First-principles data

formula & symmetry & case & functional & remark & result \\
\hline
Mg6GaAl & P4/mmm & Ge substituting for Al, 1 in 4 & DFT-PBEsol & - & substitution energy -0.47 eV \\
CaOCl & C2/m & two-dimensional crystal, 1 layer & HSE06+D3 & - & calculated smallest direct gap 5.482 eV; hole mass (harmonic mean over directions) 1.632 m_e \\
K$_2$AgCuF$_6$ & I4/mmm & neutral helium in an interstitial position (He$_\text{i}$), 30-atom cell & PBEsol+DMFT & - & largest lasting moment of a d shell in the paramagnet 0.692 μB; largest instantaneous moment of a d shell 0.990 μB \\
V$_4$W$_3$Mn & P4/mmm & - & DFT-HSE06 & - & density of states within about 0.2 eV of the Fermi level 0.493 states/eV per atom \\
NbSi$_4$C$_5$ & I-4m2 & carbon-site germanium (Ge$_\text{C}$) (site 2 of 3), 1 in 25 & r2SCAN+SOC & - & density of states within about 0.4 eV of the Fermi level 0.283 states/eV per atom \\
TaPtCuZn & F-43m & (110) slab, 4.3 Å film & r2SCAN+D3(BJ)-ATM+SOC & - & density of states within about 0.2 eV of the Fermi level 0.767 states/eV per atom \\
TiAu4 & I4/m & (100) surface, 6.5 Å film & DFT-r2SCAN & - & work function 5.04 eV \\
Rh$_3$Al & P4/mbm & neutral antisite rhodium on the aluminum sublattice (Rh$_\text{Al}$), 32-atom cell & DFT-HSE06 & - & density of states within about 0.4 eV of the Fermi level 0.590 states/eV per atom \\
Ti3Co2 & P4/mmm & Fe substituting for Co (13-fold site), 1 in 16 & DFT-r2SCAN & doubtful & net spin moment of the cell 11.62 μB \\
YVO$_4$ & Cmcm & yttrium-site calcium (Ca$_\text{Y}$), 25% Ca & DFT-r2SCAN & - & lattice constant a 5.749 Å; lattice constant b 8.701 Å; lattice constant c 7.242 Å; mean distance from the doped site to its 6 nearest neighbours 2.360 Å; change in volume per atom 1.232 % \\
Fe$_2$Pd$_8$Au & - & (001)-oriented film, about 12 Å thick (on the ordered crystal's own axes), with Cu for the outermost Pd & DFT-r2SCAN & - & density of states within about 0.2 eV of the Fermi level 0.547 states/eV per atom; spin polarisation near the Fermi level -49.72 %; largest spin moment on one atom 3.583 μB \\
Ta$_3$RuSe$_8$ & Cm & selenium-site bismuth (Bi$_\text{Se}$) (site 3 of 4), 1 in 16 & rVV10 & doubtful: it relaxed to a cell whose proportions differ from the given one's by over 8% & substitution energy 2.16 eV \\